| formula | symmetry | theory | result |
|---|---|---|---|
| VSn<sub>2</sub> | Fddd | DFT (r2SCAN) | average on-site force constant of V 137 N/m; average on-site force constant of Sn 89 N/m |
| CaMnTi(PO<sub>4</sub>)<sub>3</sub> | Cc | r²SCAN+U | average on-site force constant of Ca 112 N/m; average on-site force constant of Mn 342 N/m; average on-site force constant of Ti 383 N/m; average on-site force constant of P 987 N/m; average on-site force constant of O 346 N/m |
| Sr6ScGa(BO3)6 | R-3 | DFT (r2SCAN) | average on-site force constant of Sr 121 N/m; average on-site force constant of Sc 238 N/m; average on-site force constant of Ga 281 N/m; average on-site force constant of B 616 N/m; average on-site force constant of O 305 N/m |
| LuNb<sub>6</sub>Cl<sub>18</sub> | R-3 | r²SCAN+rVV10 | average on-site force constant of Lu 149 N/m; average on-site force constant of Nb 288 N/m; average on-site force constant of Cl 104 N/m |
| cubic Laves phase ZrFe<sub>2</sub> | - | DFT (r2SCAN) | average on-site force constant of Zr 149 N/m; average on-site force constant of Fe 156 N/m |
| YVOSe<sub>2</sub> | C2/m | DFT (r2SCAN) | average on-site force constant of Y 138 N/m; average on-site force constant of V 156 N/m; average on-site force constant of O 156 N/m; average on-site force constant of Se 116 N/m |
| Y<sub>3</sub>MnAu<sub>5</sub> | R-3 | DFT (r2SCAN) | average on-site force constant of Y 93 N/m; average on-site force constant of Mn 75 N/m; average on-site force constant of Au 73 N/m |
| Be<sub>2</sub>SnGeP<sub>4</sub> | I-4 | DFT (r2SCAN) | average on-site force constant of Be 136 N/m; average on-site force constant of Sn 215 N/m; average on-site force constant of Ge 216 N/m; average on-site force constant of P 196 N/m |
| TeSe<sub>5</sub> | C2 | r²SCAN+rVV10 | average on-site force constant of Te 91 N/m; average on-site force constant of Se 98 N/m |
| tetragonal KMnF<sub>3</sub> | I4/mcm | r²SCAN+U | average on-site force constant of K 34 N/m; average on-site force constant of Mn 184 N/m; average on-site force constant of F 78 N/m |
| B2 RbCl | - | r²SCAN+rVV10 | average on-site force constant of Rb 32 N/m; average on-site force constant of Cl 34 N/m |
| Na2Gd2MgSi4O12F2 | P21/c | DFT (r2SCAN) | average on-site force constant of Na 40 N/m; average on-site force constant of Gd 248 N/m; average on-site force constant of Mg 194 N/m; average on-site force constant of Si 740 N/m; average on-site force constant of O 318 N/m; average on-site force constant of F 108 N/m |